First-principles data

Am1 K3 O8 P2 (P2₁/m, monoclinic) was studied in r2SCAN, where its magnitude of the spin contribution to the americium magnetic moment in the presence of SOC equals 5.27 μB and its total spin magnetization with SOC equals 5.83 μB per formula unit.

Cl8 Cr1 Pb1 Sn2 (P1̄, triclinic) was studied in r2SCAN+U+rVV10, where its magnitude of the spin contribution to the chromium magnetic moment in the presence of SOC equals 3.46 μB.

S6 Sc3 U1 (P2₁/m, monoclinic) was studied in r2SCAN, where its magnitude of the spin contribution to the uranium magnetic moment in the presence of SOC equals 2.31 μB.

Within r2SCAN+rVV10, K4 Mn1 Np3 S8 (R3̄m, rhombohedral) is found to have a magnitude of the spin contribution to the manganese magnetic moment in the presence of SOC of 4.48 μB, a magnitude of the spin contribution to the neptunium magnetic moment in the presence of SOC of 3.26 μB and a total spin magnetization with SOC of 5.61 μB per formula unit.

K1 O6 Pt1 Sr3 (R3̄c, rhombohedral) was studied in r2SCAN, where its magnitude of the spin contribution to the platinum magnetic moment in the presence of SOC equals 0.24 μB and its total spin magnetization with SOC equals 0.74 μB per formula unit.

Within r2SCAN+U+rVV10, Cl6 Cr1 Cs2 Tl1 (Fm3̄m, cubic) is found to have a magnitude of the spin contribution to the chromium magnetic moment in the presence of SOC of 2.77 μB.

Within r2SCAN+U, Co1 Li1 Na3 O6 Te1 (C2, monoclinic) is found to have a magnitude of the spin contribution to the cobalt magnetic moment in the presence of SOC of 2.62 μB and a total spin magnetization with SOC of 3.00 μB per formula unit.

Ir1 Mn1 S3 (R3̄, rhombohedral) was studied in r2SCAN, where its magnitude of the spin contribution to the manganese magnetic moment in the presence of SOC equals 3.89 μB and its total spin magnetization with SOC equals 4.01 μB per formula unit.

Within r2SCAN+rVV10, Tl3Sc2PaS6 (C2/m) is found to have a magnitude of the spin contribution to the protactinium magnetic moment in the presence of SOC of 0.69 μB and a total spin magnetization with SOC of 0.92 μB per formula unit.

Na3 Np1 S4 (P2/c, monoclinic) was studied in r2SCAN, where its magnitude of the spin contribution to the neptunium magnetic moment in the presence of SOC equals 2.19 μB.

Within r2SCAN+U, Am2 Co1 O14 S2 Te2 (P1̄, triclinic) is found to have a magnitude of the spin contribution to the cobalt magnetic moment in the presence of SOC of 2.61 μB, a magnitude of the spin contribution to the americium magnetic moment in the presence of SOC of 5.28 μB and a total spin magnetization with SOC of 8.69 μB per formula unit.

FrMnVF6 (Imma) was studied in r2SCAN+U, where its magnitude of the spin contribution to the manganese magnetic moment in the presence of SOC equals 4.21 μB and its magnitude of the spin contribution to the vanadium magnetic moment in the presence of SOC equals 1.53 μB.

Co2 La1 Sb2 (I4/mmm, tetragonal) was studied in r2SCAN, where its magnitude of the spin contribution to the cobalt magnetic moment in the presence of SOC equals 1.10 μB.

Within r2SCAN+rVV10, Cl5 Pu2 (C2/c, monoclinic) is found to have a magnitude of the spin contribution to the plutonium magnetic moment in the presence of SOC of 4.95 μB and a total spin magnetization with SOC of 10.71 μB per formula unit.

Within r2SCAN+U+rVV10, RbNaVI6 (P312) is found to have a magnitude of the spin contribution to the vanadium magnetic moment in the presence of SOC of 1.56 μB.

As2 K2 Se6 U1 (P1̄, triclinic) was studied in r2SCAN+rVV10, where its magnitude of the spin contribution to the uranium magnetic moment in the presence of SOC equals 1.83 μB.

Within r2SCAN+U, NaPu2Cl8 (P-1) is found to have a magnitude of the spin contribution to the plutonium magnetic moment in the presence of SOC of 4.07 μB and a total spin magnetization with SOC of 8.68 μB per formula unit.

Within r2SCAN+rVV10, F1 I1 Pu1 (P4/nmm, tetragonal) is found to have a magnitude of the spin contribution to the plutonium magnetic moment in the presence of SOC of 5.02 μB.

Within r2SCAN, HfZr2Mn8Al (P3m1) is found to have a magnitude of the spin contribution to the hafnium magnetic moment in the presence of SOC of 0.22 μB and a magnitude of the spin contribution to the zirconium magnetic moment in the presence of SOC of 0.25 μB.

Within r2SCAN+rVV10, Br7 Cu2 Pb2 (C2/m, monoclinic) is found to have a magnitude of the spin contribution to the copper magnetic moment in the presence of SOC of 0.30 μB.

Co4 Hf1 V1 (F4̄3m, cubic) was studied in r2SCAN, where its magnitude of the spin contribution to the vanadium magnetic moment in the presence of SOC equals 1.60 μB, its magnitude of the spin contribution to the cobalt magnetic moment in the presence of SOC equals 1.54 μB and its total spin magnetization with SOC equals 7.15 μB per formula unit.

Within r2SCAN+rVV10, Gd1 H1 I1 (R3̄m, rhombohedral) is found to have a magnitude of the spin contribution to the gadolinium magnetic moment in the presence of SOC of 6.88 μB.

Within r2SCAN, La2MnIr4Ga3 (P-4m2) is found to have a magnitude of the spin contribution to the manganese magnetic moment in the presence of SOC of 3.73 μB.

RbHg2FeF8 (P-1) was studied in r2SCAN+U, where its magnitude of the spin contribution to the iron magnetic moment in the presence of SOC equals 4.04 μB.